TiO2 termination of the clean tetragonal SrTiO3(001) surface, etch step NF3(g) → F (on 1 Ti) + NF2 (on 1 Ti), where the NF2 is held only through its F, with no bond from its N to the surface (NF3 breaking its N-F bond), periodic surface cell, 1.21 nm² in area by transition-state theory on RPBE//r2SCAN+rVV10 (remark: not checked against measurements; its electronic state is in doubt) → log10 of the rate per empty site in s⁻¹ for gas-phase reactant at 1 Torr crossing the barrier at 25 °C -4.4, log10 of the rate per empty site in s⁻¹ for gas-phase reactant at 1 Torr crossing the barrier at 250 °C -1.3, log10 of the rate per empty site in s⁻¹ for gas-phase reactant at 1 Torr crossing the barrier at 600 °C 0.5
amorphous oxide with a metal composition of In:Ga:Zn = 3:1:2, Zn atom (bonded to 4 O; 2.46 Å from the defect) at interstitial H (charge -1; as a hydroxyl; nearest metals Zn at 2.5 Å, Ga at 2.9 Å, In at 2.9 Å, Ga at 2.9 Å and In at 3.0 Å) by LAK on r2SCAN geometries (remark: such values missed their lab check; a learned potential made the glass; it may ionize in a larger cell; metals trap two of the electrons, and in HSE06 such forms are almost never as stable as charge +1) → electric quadrupole interaction constant C_Q(⁶⁷Zn) 24.8 MHz